Simulation summary

We ran r²SCAN+rVV10 on Sr2ZnBiN [P21/m] and found that its isochoric specific heat at 298 K is 0.250 J/(g K). When Mo9Se11 [#176] (evaluated at temperature T = 300 K) is calculated with r2SCAN (remark: metallic, and in good metals electrons carry most of the heat; the lattice part leaves out scattering by electrons, so may be too high), the lattice thermal conductivity within one 100 nm grain (a) is 0.86 W/(m K), the lattice thermal conductivity within one 100 nm grain (b) is 0.86 W/(m K) and the lattice thermal conductivity within one 100 nm grain (c) is 1.9 W/(m K). When valence-band holes in RuGa3 [#136] is calculated with r²SCAN + spin-orbit coupling (remark: The undoped crystal's own electrons and holes change the coefficient by 10 μV/K or more up to 10¹⁸ per cm³ at 600 K and up to 10¹⁹ at 900 K, and the second set's often at heavier doping and lower temperature too. Those values hang on the gap, and on giving electrons and holes the same relaxation time. HSE06 gives these bands a gap of 0.80 eV), the Seebeck coefficient at 900 K (doping 1e+18 per cm³) is 255 μV/K, the Seebeck coefficient at 900 K (doping 1e+19 per cm³) is 350 μV/K, the Seebeck coefficient at 900 K (doping 1e+20 per cm³) is 272 μV/K and the Seebeck coefficient at 900 K (doping 1e+21 per cm³) is 130 μV/K. We ran r²SCAN + spin-orbit coupling on AgBiS2 [#166] (remark: The undoped crystal's own electrons and holes change the coefficient by 10 μV/K or more up to 10¹⁹ per cm³ at 600 K and up to 10²⁰ at 900 K, and the second set's often at heavier doping and lower temperature too. Those values hang on the gap, and on giving electrons and holes the same relaxation time. r2SCAN usually makes a gap too narrow. HSE06 gives these bands a gap of 0.67 eV) and found that its undoped conductivity over relaxation time (a, 300 K) is 0.0032 ×10¹⁸ per Ω m s, its undoped conductivity over relaxation time (a, 600 K) is 0.39 ×10¹⁸ per Ω m s, its undoped conductivity over relaxation time (a, 900 K) is 2.4 ×10¹⁸ per Ω m s, its undoped conductivity over relaxation time (c, 300 K) is 0.0012 ×10¹⁸ per Ω m s, its undoped conductivity over relaxation time (c, 600 K) is 0.16 ×10¹⁸ per Ω m s and its undoped conductivity over relaxation time (c, 900 K) is 1.1 ×10¹⁸ per Ω m s.